Calculated properties

With PBEsol, we obtain for IrPtGeSi (space group Pmc2₁, No. 26) an enthalpy of formation of -0.62 eV atom⁻¹. Calculations on Li5PS (space group P4/mmm) with PBEsol yield a polarization-averaged long-wavelength refractive index of 2.416 and a n_e − n_o of -0.012. With PBEsol, we obtain for NaK₃ZrSe₄ (space group P4̄3m, No. 215) (remark: doubtful) a direction-averaged hole mass m_h (harmonic mean) of 5.494 mₑ. With HSE06, we obtain for NiCuTe (space group F4̄3m, No. 216) ((001) in-plane biaxial strain of -1%) a calculated electronic band gap of 0.00 eV. Calculations on CaCdHgF₆ (space group Imm2, No. 44) (in the SrCaHgF₆ lattice) with r²SCAN yield a frequency of the lowest Γ-point optical mode (negative values denote imaginary frequencies) of 54.30 cm⁻¹, an average ε_∞ of 2.687 and a polarization-averaged long-wavelength refractive index of 1.639. With HSE06, we obtain for CoPdNi₄ (space group Cmmm, No. 65) (+2.25% biaxial strain in (001), no Poisson relaxation) (remark: doubtful: the cell isn't fully relaxed) a calculated electronic band gap of 0.00 eV. Calculations on AgCu₃Al₄ (space group Cmmm, No. 65) with vdW-DF3-opt1 (remark: doubtful: it includes the strain energy of another functional's geometry) yield an enthalpy of formation of -0.11 eV atom⁻¹. With HLE16, we obtain for In₂Ga₂Se₃S (space group Pm, No. 6) a direction-averaged hole mass m_h (harmonic mean) of 1.001 mₑ.